Simulation summary

formula  space group  case  functional  remark  result
Eu2GeSe4  P21  La substituting for Eu (site 1 of 2), 1 in 8  DFT-HSE06  doubtful: the run may have ended in a false, metastable or unconverged electronic or spin state  total spin magnetic moment of the cell 48 μB
Li2O  Pnma  P substituting for O, 6.25% P  v2-sregTM  -  total spin magnetic moment of the cell 0.998 μB; largest atomic spin magnetic moment 0.310 μB